DFT results

Formula; Symmetry; System; Method; Mean outward shift of the defect site's first shell of neighbours [Å]; Largest shift of a host atom [Å]
SnGe4Si9; No. 160; neutral silicon vacancy (VSi) (site 5 of 9), 42-atom host supercell; r2SCAN; -0.567; 2.000
Zr3N; R-3c; neutral N vacancy, 32-atom cell; r2SCAN; 0.055; 0.078
ZnBeTe2; No. 115; neutral beryllium on the tellurium site (BeTe), 32-atom host supercell; HSE06; -0.201; 0.585
Cu6AgIr; No. 123; neutral silver vacancy (VAg), 32-atom host supercell; r2SCAN; -0.074; 0.107
RbCrC2O6; R-3; neutral Cr vacancy, 40-atom cell; r2SCAN; 0.254; 0.404
Sc4RuCu2Zn; R-3m; neutral Sc vacancy (next to 4 Cu, 3 Ru, 6 Sc and 1 Zn), 32-atom cell; r2SCAN; -0.022; 0.208
Y6Ge2SbSe3; No. 2; neutral germanium vacancy (VGe), 36-atom host supercell; r2SCAN; 0.101; 0.154
AlGa2As3; No. 119; neutral arsenic on the gallium site (AsGa), 30-atom host supercell; r2SCAN; 0.143; 0.162
HgCd3Mg2Te6; No. 156; neutral magnesium vacancy (VMg) (site 2 of 2), 36-atom host supercell; r2SCAN; -0.169; 0.251
η2-CuAl; No. 12; neutral copper vacancy (VCu) (site 2 of 3), 30-atom host supercell; r2SCAN; -0.041; 0.238
W2Ta5Ti5; No. 12; neutral tungsten on the tantalum site (WTa) (site 3 of 3), 36-atom host supercell; r2SCAN; -0.024; 0.082
AlZr4C2Sb; No. 187; neutral aluminum on the zirconium site (AlZr) (site 2 of 2), 32-atom host supercell; r2SCAN; -0.015; 0.235